{"compound": "monoclinic hafnium(IV) oxide", "space_group": "P2_1/c, monoclinic", "system": "carbon–hydrogen complex (C(O)–H(i)), on the O site with 4 Hf neighbours at a mean 2.20 Å, net spin 1 μB at charge -2 and 0 μB at charge -3", "method": "HSE06", "remark": "one charge is never the lowest (negative U); the pair isn't bound at some charges; such energies were too low in their lab check", "vertical emission energy for radiative capture of an electron by the defect in charge state -2 [eV]": 1.58, "vertical optical transition energy for electron ionization at q = -3 [eV]": 3.52}
{"compound": "β-trisilicon tetranitride", "system": "rhenium substituting for silicon (Re(Si)), net spin 1 μB at charge 0 and 0 μB at charge -1", "method": "r²SCAN", "remark": "such energies were too low in their lab check", "vertical emission energy for radiative capture of an electron by the defect in charge state 0 [eV]": 1.41, "vertical optical transition energy for electron ionization at q = -1 [eV]": 2.70, "vertical emission energy for recombination of a valence band hole with the defect in charge state -1 [eV]": 2.29, "E_abs for hole photoemission to the valence band from q = 0 (vertical) [eV]": 3.58}